Computed values

MnOF (space group Pnma) | rev-vdW-DF2 | net moment: 1.33 μB/atom
CdHgSeTe (space group R3m), In_Cd, 1 in 7 | PET-OMAD-S (machine-learned potential) | substitution energy: -0.01 eV
hexagonal LaCl3 (space group P63/m), (10-10) surface plane, 13.2 Å film | DFT (PBEsol) (remark: doubtful: it includes the strain energy of another functional's geometry) | surface energy: 0.17 J/m2
InN, (110) surface slab, about 11 Å thick | DFT (PBE) | calculated smallest direct gap: 0.473 eV
IrMoO5 (space group Amm2), (110) surface plane, 6.8 Å film | DFT (PBE) | work function: 6.38 eV
NaLiH4N2 (space group Fdd2) | DFT (PBEsol) | volume: 9.0 Å³/atom
SnGeO4 (space group Pmn21) | PET-OMat-S (machine-learned potential) | volume: 11.2 Å³/atom
CrFeAs (space group P4/nmm) | MACE-MPA-0 (machine-learned potential) | bulk modulus: 144 GPa